Computed values

Compound  Space group  Case  Theory  Remark  Result
TiO2 (anatase, 8 f.u.) with Ti partially replaced by 1 La and 1 V  -  lowest arrangement found, stress-free, space group P1, the ideal anatase cell's axes a ≤ b  GGA-PBEsol  the same calculation in r2SCAN+rVV10 missed its lab check; functionals give different space groups; the cell is polar, so this may be a frozen ferroelectric's response  frequency of the a-polarised soft phonon 289 cm^-1; frequency of the soft mode polarized along b 29 cm^-1; soft-mode frequency ωs in the c direction 204 cm^-1; soft-mode fraction of the ionic dielectric tensor component ε_ion,aa 0.16; fractional soft-mode contribution to ε_ion along b 0.89; soft-mode fraction of the ionic dielectric tensor component ε_ion,cc 0.15
amorphous Al2O3 with a surface OH density of 7.2 nm⁻²  -  surface O atom (bonded to 3 Al, and to Hf of the adsorbate; 1.8 Å below the adsorbate-free surface's top heavy atom) beside intact adsorbed HfF4, coverage 0.90 per nm²  r2SCAN+rVV10  one small patch, and a learned potential made the glass; the surface is metastable, as it has a lower form; a bond of the surface opens  min. O-Al bond distance 1.85 Å; length of the longest oxygen–aluminum bond 1.93 Å; r(O_surf–Hf_ads) 2.34 Å
the fourth transition state in the aqueous cleavage of the Si-N bond of Si(NH2)2F-NHSiH3 (a cluster model of silicon nitride) by H3PO4  -  6 further explicit waters, etchant at 1 mol/L, associative path; at this point: H transfer  B3LYP-D4/C-PCM  -  Si–N distance to the leaving group 1.853 Å; imaginary-mode frequency νi (magnitude) 827 cm^-1
gaseous CuC10H20N2Se4, the monomer of Cu2(C5H10NSe2)4 (C5H10NSe2 has SMILES CCN(CC)C(=[Se])[Se-])  -  from the crystal with space group P21/c, 2 formula units per primitive cell  rev-vdW-DF2  -  permanent dipole moment 0.11 D
Ti2Rh6B  Fm-3m  r2SCAN structure  HSE  -  G/A (ballistic) across (001) 0.630 ×10¹⁵ S/m²; G/A (ballistic) across (110) 0.623 ×10¹⁵ S/m²; G/A (ballistic) across (111) 0.640 ×10¹⁵ S/m²
gaseous Sn(NHMe)(NEtMe)  -  name: (ethylmethylamido)(methylamido)tin  ωB97M-V without VV10//ωB97X-D3(BJ)  -  permanent dipole moment 0.55 D
gas-phase reaction TaCl4(NHiPr) → TaCl4 + NHiPr  -  -  a collision-limit estimate on PBE0-D3(BJ)  not checked against measurements  log10 of the upper-bound first-order rate constant (s⁻¹) in the high-pressure limit at 200 °C -16.4; log10 of the upper-bound first-order rate constant (s⁻¹) in the high-pressure limit at 300 °C -10.1; log10 of the upper-bound first-order rate constant (s⁻¹) in the high-pressure limit at 400 °C -5.6
an O vacancy near the interface of amorphous HfO2 on amorphous In3GaZn2O8  -  0.5 Å into the amorphous In3GaZn2O8 from interface 2, total charge +1, reaction: H in the O vacancy → the vacancy + H on a nearby anion  r2SCAN + harmonic transition-state theory  one path at one site in one model; may include a change elsewhere in the stack; only H's modes are counted; no tunnelling; not checked against measurements  kH/kD for the forward reaction at 125 °C 1.7; kH/kD for the forward reaction at 400 °C 1.5
amorphous In-Ga-O with In:Ga = 1:1  -  In atom (bonded to 6 O; 3.14 Å from the defect) at interstitial H (charge -1; as a hydroxyl; nearest metals Ga at 2.5 Å, In at 2.7 Å, Ga at 2.8 Å, In at 3.1 Å and Ga at 3.3 Å)  r²SCAN  such values missed their lab check, which had only other elements; a learned potential made the glass; it may ionize in a larger cell; metals trap two of the electrons, and in HSE06 such forms are almost never as stable as charge +1; includes a lasting rearrangement of the glass  indium-115 quadrupolar coupling C_Q 244 MHz; electric field gradient asymmetry parameter 0.30
one iodine atom replacing silicon 4.2 Å into CsCl-type RuSi from the (110) facet terminated by ruthenium and silicon  -  -  r2SCAN+rVV10 on rescaled rev-vdW-DF2 geometries  the same calculation in rev-vdW-DF2 missed its lab check on pure metals  I_Si defect formation energy with chemical potentials fixed by gas-phase HI minus ½ H2 for I and the elemental solid for Si 5.80 eV
a-In–Ga–Zn–O with cation ratio In:Ga:Zn = 1:1:4  -  Zn atom (bonded to 4 O; 3.90 Å from the defect) at an O vacancy holding one H (charge +1; as H on metal; the missing O was bonded to 4 Zn; nearest metals Zn at 1.9 Å, Zn at 2.1 Å, Zn at 2.4 Å, Zn at 2.8 Å and Zn at 2.9 Å)  r²SCAN  not checked against measurements; a learned potential made the glass; without the cell's charged background, about 0.2 eV higher per unit of positive charge; with the core hole its sign may differ  initial-state ΔBE(Zn 1s) vs. the Zn mean in the defect-free film 0.00 eV; initial-state Zn 1s core-level binding energy shift relative to the same atom in the defect-free structure -0.04 eV
substitutional Cl on the O site in amorphous Ga-Zn-O (Ga:Zn = 5:1)  -  at an O site originally bonded to Ga at 1.83 Å, Ga at 1.84 Å, Ga at 1.92 Å  DD-PBE0  a learned potential made the glass; not checked against measurements; one site in one model; the ion has left its site, so it's more like an interstitial near a neutral vacancy  (+/-) defect level below the bottom of the conduction band 0.29 eV
tetragonal (P42/nmc) Hf0.5Zr0.5O2 with Ba on 6.25% of the cation sites and compensating vacancies on 3.12% of the O sites  -  clamped to the polar phase's (001) plane at +2% biaxial strain, in its own lowest orientation, one quasi-random Hf15Zr15Ba2O62 cell  LDA  not checked against measurements; the tetragonal cell is distorted, and is tetragonal only on average  shortest edge length of the pseudo-cubic unit cell 5.010 Å; middle pseudocubic lattice parameter 5.092 Å; largest pseudocubic lattice parameter 5.345 Å
bare Mo(110) surface  -  reaction Ru(EtCp)2 → C14H17Ru* + H* (by C-H scission; Ru(EtCp)2 = bis(ethylcyclopentadienyl)ruthenium) at a full inhibitor layer of trimethoxy(propyl)silane (bound by Si(nPr)(OMe)3 → SiC5H13O2* + CH2O* + ½ H2; 2.0 per nm²), less one molecule per cell,, 1.54 nm² cell  rev-vdW-DF2//r2SCAN+rVV10  not checked against measurements  saddle-point energy relative to the isolated reactants -1.47 eV; ETS − EIS, with the adsorbed state as initial state (IS) 0.03 eV; ΔETS = ETS(with inhibitor) − ETS(without inhibitor), best site on each surface 1.23 eV; reaction energy from the separated reactants to the adsorbed products -2.58 eV
InGaZnO4  P2/m  Os on Ga's site, Ga and Zn ordered in rows, charge +3, spin 1, about Cs symmetry, nucleus: Zn with 4 O at 1.91 to 2.10 Å, 3.32 Å from the atom with the most spin, mean of 2 alike  DD-PBE0 on HSE06 geometries  -  eQV_zz/h (⁶⁷Zn) 19.8 MHz; net spin within the atom's Voronoi cell 0.005 electrons
glassy Si2N2O  -  reaction Si-N + HF → Si-F + H-N of one molecule with one Si-N bond, at one 1.75 Å bond picked as typical, with the attacked Si bonded to 4 N, and the leaving N to 3 Si at angles of 109° and 121° to the bond, before the molecule comes  r2SCAN+rVV10  a learned potential made the glass  atoms-in-molecules (AIM) charge on the Si undergoing attack 3.07 e; partial charge (Bader) on the leaving N -2.27 e